Calculated properties

[HSE06] a Si vacancy near the interface of SiO2 on Si0.75Ge0.25(110) strained to Si, 0.8 Å into the Si0.75Ge0.25 from interface 2, at a site bonded to 1 O + 3 Si, Fermi level at the VBM of Si0.75Ge0.25, against Si (remark: one site in one model; not converged with the cell's size; not checked against measurements): ΔHf (q = -2) = 4.69 eV
[G0W0@ωB97X-D3(BJ)//ωB97X-D3(BJ)] gaseous MoF4, name: molybdenum tetrafluoride (remark: not checked against measurements): ionisation energy of occupied level 1, counted from the highest, degenerate levels grouped = 10.1 eV, ionisation energy of occupied level 2, counted from the highest, degenerate levels grouped = 15.2 eV, ionisation energy of occupied level 3, counted from the highest, degenerate levels grouped = 15.6 eV, ionisation energy of occupied level 4, counted from the highest, degenerate levels grouped = 15.9 eV, ionisation energy of occupied level 5, counted from the highest, degenerate levels grouped = 16.4 eV, ionisation energy of occupied level 6, counted from the highest, degenerate levels grouped = 16.5 eV
[r2SCAN+rVV10] a single Nb adatom on Mo(211) (remark: the slab's magnetism may be an artefact): minimum adatom–Mo distance in the ground-state adsorption geometry = 2.49 angstrom, perpendicular height over the clean surface's highest atom, in the most favorable site = 1.19 angstrom, Bader charge in the ground-state adsorption site = 0.29 e, unsigned Hirshfeld spin moment of the adatom in its ground-state adsorption site = 0.01 Bohr magnetons
[transition-state theory on rev-vdW-DF2//r2SCAN+rVV10] hydroxylated bixbyite In2O3(111), with 3.4 bridging OH per nm², reaction OH* + NH3 → NH2* + H2O (surface group's replacement), 1.78 nm² cell (remark: not checked against measurements; the barrier may be largely the molecule's release from another site; the products lie above the transition state): common logarithm of the rate constant in s⁻¹ for the adsorbed reactant to cross the barrier at 400 °C = 5.6
[r2SCAN with HSE06 band edges] zinc-blende ZnS (F-43m), Cr on Zn's site, with the pure elements as reservoirs (remark: not checked against measurements): ΔHf (EF = E_VBM + Eg/2) = 1.06 eV, favored charge state for the Fermi level at the gap center = 0.00 e
[harmonic transition-state theory on r2SCAN+rVV10//rev-vdW-DF2] reaction Ir(cod)(Cp)* → Ir(cod)* + (Cp)* on Ir(111) precovered with 7.4 O per nm², 1.61 nm² cell, cod: 1,5-cyclooctadiene (remark: the same calculation in rev-vdW-DF2 missed its lab check on clean surfaces' barriers; any barrier to entering the layer is left out; DFT didn't follow the whole path; may be too fast, as any rise to the separated fragments isn't counted): base-10 logarithm of the reaction probability per incident gas molecule at 300 °C, if not blocked by the layer = -5.4
[HSE06 on r2SCAN geometries] bulk AlP (F-43m) in which 3.12% of the aluminum sites are occupied by cadmium (impurity density 7.6×10²⁰ cm⁻³), periodic array of neutral dopants, at the undoped r2SCAN lattice, no spin-orbit coupling (remark: this method missed its lab check): calculated bandgap shift of the undoped host with the same number of holes and a uniform compensating background = 0.005 eV, optical effective mass for the same hole doping modelled by a uniform neutralising background instead of dopants = 0.613 m_e, unscreened plasma frequency ħω_p (undoped host, same hole density, compensating jellium) = 1.31 eV
[HSE06] 4H-SiC (P63mc), S on C's site next to interstitial N, on the hexagonal site of C, net spin 1 μB at charge 0 and 0 μB at charge -1, in a metastable form at charge 0 (remark: one charge is never the lowest (negative U)): total mass-weighted distortion ΔQ (0/-1) = 1.16 amu^½ Å, largest atomic displacement between the 0 and -1 charge states = 0.09 angstrom
[r²SCAN] amorphous In-Ga oxide (In:Ga = 3:1), O atom (bonded to 4 In; 3.51 Å from the defect) at an O vacancy (charge +2; the missing O was bonded to 4 In; nearest metals In at 2.5 Å, In at 2.6 Å, In at 2.7 Å, In at 2.8 Å and Ga at 2.9 Å) (remark: not checked against measurements; a learned potential made the glass; without the cell's charged background, about 0.2 eV higher per unit of positive charge; with the core hole its sign may differ): O 1s BE shift (initial state only) vs. mean O BE of the defect-free film = 0.14 eV, O 1s binding energy shift in the initial-state approximation, relative to the same atom without the defect = 0.01 eV
[RPBE] diffusion of the pair of substitutional Sb and a vacancy on Si sites in bulk C54 TiSi2 (remark: the same calculation in r2SCAN missed its lab check): E_mig = 0.90 eV
[r2SCAN-D4/SMD//B3LYP-D4] wet-etch step in which HF and H3O⁺ in water jointly break the Si-N bond of the SiBN cluster model SiF3-NHBH2, 3 further explicit waters, etchant at 1 mol/L, its parts already together, associative path (remark: this method missed its lab check; in ωB97M-V/SMD it lies below a neighboring minimum, so is no barrier from that side): Gibbs energy ΔG of the Si–N bond-breaking transition state TS3 at 25 °C referenced to infinitely separated reactants = 13.6 kJ mol⁻¹
[a mean-field microkinetic model on r2SCAN+rVV10//rev-vdW-DF2 (worse than guessing on published processes)] thermal ALD of NiAl on Al-terminated NiAl(100) from Ni(iPr-amd)2, then Al(CH3)3, then H2, doses: 10 Pa for 2 s then 100 Pa for 10 s then 100 Pa for 10 s, with 5 s purges, iPr-amd: N,N'-diisopropylacetamidinate (remark: this model missed its lab check; the model has no sink for the precursor's carbon, so any that stays limits growth; the cycles deposit an excess of the co-reactant's metal, with solid AlN favoured; the co-reactant alone keeps depositing its own metal): net GPC (Al, 400 °C) = 66 atoms/nm², net GPC (Ni, 400 °C) = 0.00 atoms/nm²
[HSE06] Si vacancy near the interface of pseudomorphic Ge on Si(001), 3.4 Å into the Si from interface 1, at a site bonded to 4 Si (remark: one site in one model; shallow levels aren't counted): defect charge stable across the Ge bandgap = -2 e
[HSE06] N substituting for O near the SiO2/Al0.25Ga0.75N interfaces on both polar faces, 2.2 Å into the amorphous SiO2 from interface 1, the metal face, (0001), of Al0.25Ga0.75N against SiO2, at a site bonded to 2 Si (remark: one site in one model; shallow levels aren't counted; includes a wider rearrangement of the stack): equilibrium trap charge state with the Fermi level at Ev of Al0.25Ga0.75N = 2 e, q (EF at Al0.25Ga0.75N CBM) = -1 e
[HSE06] wurtzite AlN (P63mc), beryllium–zinc defect pair (BeAl–ZnAl), in its lowest form at each charge (remark: the pair may not be bound; not checked against measurements): (2-/-) double acceptor level above the valence band = 1.74 eV, pressure derivative of the (-1/-2) level position above the valence-band maximum = 5 meV/GPa, pressure derivative of the (-1/-2) level depth below the conduction-band minimum = 39 meV/GPa
[r²SCAN] O vacancy close to the o-HfO2(100)/a-SiO2 heterointerface, 0.7 Å into the orthorhombic HfO2 from interface 1 (remark: one site in one model; shallow levels aren't counted; the defect moves or rebonds away from this site): most stable charge state for EF at the valence band maximum of orthorhombic HfO2 = 2 e, stable charge state with the Fermi level at the CBM of orthorhombic HfO2 = -1 e